At the r²SCAN level, La$_{2}$AgZn (Fm$\bar{3}$m) shows a states at the Fermi level per eV per atom of its element (La 5d) of 1.62, a states at the Fermi level per eV per atom of its element (La 4f) of 0.12, a states at the Fermi level per eV per atom of its element (Ag 4d) of 0.15 and a states at the Fermi level per eV per atom of its element (Zn 3d) of 0.019. According to r²SCAN, Sc$_{6}$Fe$_{5}$Al$_{7}$ (P6$_{3}$/mcm) has a states at the Fermi level per eV per atom of its element (Sc 3d) of 0.76, a states at the Fermi level per eV per atom of its element (Fe 3d) of 0.68 and a states at the Fermi level per eV per atom of its element (Al 3p) of 0.28.